{"formula": "IrCo3Nb4", "sg": "I4/mmm", "case": "-4.5% strain applied along the [110] axis", "xc": "r2SCAN+SOC", "density of states N(E) averaged over approximately EF ± 0.2 eV [states/eV per atom]": 0.936, "strain energy Es [meV per atom]": 7.048, "uniaxial stress (tension positive) [GPa]": -3.163}
{"formula": "Nb3VNi4", "sg": "I4mm", "xc": "DFT-r2SCAN", "density of states N(E) averaged over approximately EF ± 0.4 eV [states/eV per atom]": 0.737, "maximum zone-centre vibrational frequency of the computational cell [cm⁻¹]": 267.2, "alloy formation enthalpy from the P4/nmm parent compounds NbNi and VNi [meV per atom]": 24.34}
{"formula": "CdSnZn2Te4", "sg": "I-4", "xc": "evGW0@PBEsol", "calculated minimum vertical band gap [eV]": 1.859}
{"formula": "Rh6Y2BC", "sg": "Fm-3m", "xc": "DFT-r2SCAN", "cell volume per atom [A^3/atom]": 14.4}
{"formula": "Cd3S2Te", "sg": "P3m1", "xc": "HSEsol", "calculated bandgap energy [eV]": 0.63}
{"formula": "Pt3Nb", "sg": "Pm-3m", "case": "+1% biaxial (001) strain at constant perpendicular cell length", "xc": "DFT-r2SCAN", "lowest zone-center optical phonon frequency (negative if imaginary) [cm⁻¹]": 92.09}
{"formula": "tetragonal antiperovskite Li2HOCl", "xc": "HSE06+D3(BJ)", "calculated minimum vertical band gap [eV]": 7.253}
{"formula": "CdKRbO2", "sg": "I4mm", "xc": "PET-MAD-S 1.6 (machine-learned potential)", "bulk modulus K [GPa]": 32}
{"formula": "AgZr2Lu2", "sg": "I4/mmm", "case": "fixed Sc2Zr2Ag cell", "xc": "DFT-PBEsol", "remark": "without LO-TO splitting", "top zone-centre optical mode [cm⁻¹]": 188}
{"formula": "trigold nitride", "sg": "Pm-3m", "xc": "SCAN", "harmonic mean of the directional hole effective masses [m_e]": 0.191}
{"formula": "silicon monophosphide", "sg": "C2/m", "case": "+1.5% strain applied along the [010] axis", "xc": "r2SCAN+D3(BJ)", "strain energy Es [meV per atom]": 2.258, "uniaxial stress (tension positive) [GPa]": 2.343}
{"formula": "RuNbC", "sg": "P3m1", "xc": "BEEF-vdW", "cell volume per atom [A^3/atom]": 13.0}
{"formula": "TiCu2Al3", "sg": "Pm", "xc": "DFT-r2SCAN", "formation energy from the elements [eV atom⁻¹]": -0.25}
{"formula": "silver metagermanate", "sg": "Cc", "xc": "DFT-PBEsol", "effective mass of electrons [m_e]": 0.52}
{"formula": "In3Al2P2As3", "sg": "Imm2", "case": "+3% shear strain between [100] and [001]", "xc": "MACE-MPA-0 (machine-learned potential)", "strain energy Es [meV per atom]": 2.949, "shear stress [GPa]": 1.221}
{"formula": "Ni2Mo", "sg": "P6/mmm", "xc": "EAM (force field)", "cell volume per atom [A^3/atom]": 13.1}
{"formula": "AlInPAs", "sg": "Pmm2", "case": "ε_biax = +2% in the (001) plane", "xc": "rSCAN", "cell volume per atom [A^3/atom]": 24.6}
{"formula": "Bi3ScSe6", "sg": "R3m", "xc": "mBEEF", "harmonic mean of the directional hole effective masses [m_e]": 0.484}
{"formula": "CdLiRbTe2", "sg": "I-4m2", "xc": "DFT-PBEsol", "bulk modulus K [GPa]": 21}
{"formula": "Al2ScYN4", "sg": "C2/m", "case": "ε_biax = +3% in the (001) plane", "xc": "DFT-r2SCAN", "remark": "doubtful: two programs disagree under PBEsol", "longest Al–X distance (X = first-shell neighbor) [Å]": 2.244}
{"formula": "PTe", "sg": "I4/mmm", "xc": "PBEsol+SOC", "density of states N(E) averaged over approximately EF ± 0.2 eV [states/eV per atom]": 0.382, "avg. Fermi velocity vF [10⁵ m/s]": 9.865}
{"formula": "Al3CuNiPt", "sg": "P4mm", "xc": "MACE-MPA-0 (machine-learned potential)", "Voigt–Reuss–Hill shear modulus [GPa]": 43.67, "Young's modulus (Voigt–Reuss–Hill average) [GPa]": 120.4, "C11 [GPa]": 190.7, "C12 [GPa]": 149.1, "C13 [GPa]": 157.9, "C33 [GPa]": 179.4}
{"formula": "GaCdCuS3", "sg": "Cm", "xc": "DFT (LDA)", "remark": "doubtful: it includes the strain energy of another functional's geometry", "formation energy from the elements [eV atom⁻¹]": -0.65}
{"formula": "AlGaIn2P4", "sg": "Pm", "case": "-1% strain applied along the [010] axis", "xc": "GFN1-xTB (tight binding)", "cell volume per atom [A^3/atom]": 23.8}
{"formula": "MgGeZn2O4", "sg": "Pmm2", "xc": "r2SCAN-L", "remark": "doubtful: it includes the strain energy of another functional's geometry", "formation energy from the elements [eV atom⁻¹]": -1.68}
{"formula": "Mg3AgCu2", "sg": "P4/mmm", "xc": "PET-OMAD-S (machine-learned potential)", "Voigt–Reuss–Hill shear modulus [GPa]": 32.23, "Young's modulus (Voigt–Reuss–Hill average) [GPa]": 83.75, "C11 [GPa]": 88.64, "C12 [GPa]": 58.20, "C13 [GPa]": 62.06, "C33 [GPa]": 83.72}
{"formula": "CoLi2Ba2O2Se2", "sg": "I4/mmm", "xc": "DFT-HSE06", "calculated bandgap energy [eV]": 0.00}
{"formula": "LiK2BiCl6", "sg": "R3", "xc": "SevenNet-0+D3(BJ) (machine-learned potential)", "remark": "doubtful; without LO-TO splitting", "top zone-centre optical mode [cm⁻¹]": 267}
{"formula": "RuMnNb2", "sg": "Fm-3m", "xc": "PET-OMat-S (machine-learned potential)", "lowest zone-center optical phonon frequency (negative if imaginary) [cm⁻¹]": 188.9}
{"formula": "CaIn2SnO6", "sg": "R3", "case": "+1.5% biaxial strain in the (10-10) plane, other dimensions held", "xc": "DFT-PBEsol", "lowest zone-center optical phonon frequency (negative if imaginary) [cm⁻¹]": 125.2, "mean electronic dielectric constant ε∞": 4.654, "isotropically averaged refractive index n(λ → ∞)": 2.157}
{"formula": "PbRb2F2Cl2", "sg": "I4/mmm", "xc": "SevenNet-l3i5 (machine-learned potential)", "remark": "without LO-TO splitting", "top zone-centre optical mode [cm⁻¹]": 188}
{"formula": "Ru3ZrSi2", "sg": "P6/mmm", "xc": "PBEsol+DMFT", "maximum long-time d-shell magnetic moment in the paramagnetic phase [μB]": 0.122, "instantaneous d-shell moment (maximum over sites) [μB]": 1.449, "quasiparticle mass renormalisation": 1.166}